Q: What does HSE06 give for interstitial H near the interfaces of HfO2 over SiO2 on Si(001) (0.2 Å into the amorphous SiO2 from interface 1, the upper (001) face of Si against SiO2, bonded to 2 Si at charge +1, bonded to 1 Si at charge -1, Fermi level at the VBM of Si, against H2 molecules) (remark: one site in one model; its depth differs with its charge; not checked against measurements)?
A: The formation energy (charge +1) is 0.40 eV.

Q: What does r2SCAN give for F_i defect in amorphous In-Ga-Zn oxide, cation ratio In:Ga:Zn = 1:4:1 (fluoride site at q = -1, bond lengths F–Ga 2.06 Å and F–In 2.14 Å, EF at the CBM, referenced to ½F2) (remark: a learned potential made the glass; not checked against measurements; one site in one model)?
A: The formation energy (charge -1) is -3.32 eV.

Task: estimate the HISS result for a peroxide-type STH defect (q = +2) in a-InGaZnO (In/Ga/Zn = 3/2/1) (on atoms within a few Å of an O site at the top of the valence band, originally bonded to Ga at 1.80 Å, Zn at 2.03 Å, In at 2.11 Å, Fermi level at the conduction band minimum, against the perfect film) (remark: a learned potential made the glass; not checked against measurements, and a related check on crystals missed; one site in one model).
Answer: formation energy (charge +2) 4.45 eV

Q: What does optB88-vdW//rev-vdW-DF2 give for ZrCpCl adsorbed on Si-terminated ZrSi2(021) (axes c < a < b) (remark: the same calculation in rev-vdW-DF2 missed its lab check)?
A: The formation energy (against Zr(s), CH4(g), HCl(g) and H2(g)) is 1.16 eV.